CScTa [P3̄m1] / r2SCAN / density: 8.56 g/cm³ / energy above competing phases: 4 meV/atom / cohesive energy: 7.14 eV/atom / states at Fermi level: 0.36 per eV per atom
Sr5Al6 [P-6m2] / r2SCAN / density: 3.13 g/cm³ / energy above competing phases: 20 meV/atom / cohesive energy: 3.03 eV/atom / states at Fermi level: 0.58 per eV per atom
AuMg₆Rh₅ [Cmmm] / r2SCAN / density: 7.88 g/cm³ / energy above competing phases: 0 meV/atom / cohesive energy: 3.93 eV/atom / states at Fermi level: 0.40 per eV per atom
HgNi₂Y₂ [Cmmm] / r2SCAN / density: 8.26 g/cm³ / energy above competing phases: -27 meV/atom / cohesive energy: 4.09 eV/atom / states at Fermi level: 0.64 per eV per atom
SrGa4 [I4/mmm] / r2SCAN / density: 5.81 g/cm³ / cohesive energy: 3.11 eV/atom / states at Fermi level: 0.185 per eV per atom
MgRu₂Sc₃ [P4/mmm] / PBEsol / density: 5.43 g/cm³ / energy above competing phases: -7 meV/atom / states at Fermi level: 0.62 per eV per atom
La₅Pb₃Se [P6₃/mcm] / r2SCAN / density: 7.83 g/cm³ / energy above competing phases: -14 meV/atom / cohesive energy: 4.58 eV/atom / states at Fermi level: 0.47 per eV per atom
GdS₂ [P2₁/c] / r2SCAN+rVV10 / density: 5.99 g/cm³ / energy above competing phases: 1 meV/atom / cohesive energy: 5.51 eV/atom; vs measured: GdS2 (phase not stated): density 5.98 g/cm³ (x-ray)
Cu₂PbSTe₂ [Imm2] / r2SCAN / density: 6.41 g/cm³ / energy above competing phases: 95 meV/atom / cohesive energy: 3.22 eV/atom / states at Fermi level: 0.46 per eV per atom
Sc2TeS [R3m] / r2SCAN / density: 4.91 g/cm³ / energy above competing phases: 41 meV/atom / cohesive energy: 5.04 eV/atom / states at Fermi level: 0.12 per eV per atom
Ge₂O₇Sc₂ [P2₁/c] / r2SCAN / density: 4.26 g/cm³ / energy above competing phases: 20 meV/atom / cohesive energy: 6.00 eV/atom
F₆MnSn [R3̄] / r2SCAN / density: 4.13 g/cm³ / energy above competing phases: -89 meV/atom / cohesive energy: 4.29 eV/atom; vs measured: density 3.99 g/cm³ (LiSbF6 type, from X-ray cell)
CGeTaV [P3̄m1] / r2SCAN / density: 10.12 g/cm³ / energy above competing phases: 38 meV/atom / cohesive energy: 6.54 eV/atom / states at Fermi level: 0.49 per eV per atom
AcCaZn₂ [Fm3̄m] / r2SCAN / density: 6.03 g/cm³ / energy above competing phases: -21 meV/atom / cohesive energy: 2.42 eV/atom / states at Fermi level: 0.63 per eV per atom
Lu2Mn2O7 [Fd-3m] / r2SCAN / density: 8.08 g/cm³ / energy above competing phases: -81 meV/atom / cohesive energy: 6.11 eV/atom
β-AlLi₅O₄ / r2SCAN / density: 2.27 g/cm³ / energy above competing phases: 5 meV/atom / cohesive energy: 4.67 eV/atom; vs measured: AlLi5O4 (phase not stated): density 2.22 g/cm³